First-principles data

Formula & Case & Functional & Remark & Thermodynamic threshold energy at 0 K [eV] \\
\hline
gas-phase dissociative ionization e⁻ + Me2S2 → SMe⁺ (rearranged) + SMe + 2 e⁻ & parent molecule: dimethyl disulfide & PBE0-D3(BJ)//ωB97X-D3(BJ) & not checked against measurements & 10.71 \\
gas-phase ion-pair formation e⁻ + Cu(nacnac)(PF3) → Cu(PF3)⁻ + nacnac⁺ (rearranged) + e⁻ & nacnac: N,N'-dimethyl-2,4-pentanediiminato & ωB97M-V//ωB97X-D3(BJ) & not checked against measurements & 7.54 \\
gas-phase ion-pair formation e⁻ + Ti(SiH3)(NMe2)3 → Ti(SiH3)(NMe2)2⁻ + NMe2⁺ (rearranged) + e⁻ & - & ωB97M-V//ωB97X-D3(BJ) & not checked against measurements & 8.34 \\
dissociative electron capture by gaseous Sc(OAc)$_{3}$ to form the Sc(OAc)$_{2}$⁻ anion and neutral OAc & - & ωB97M-V//ωB97X-D3(BJ) & not checked against measurements & 5.77 \\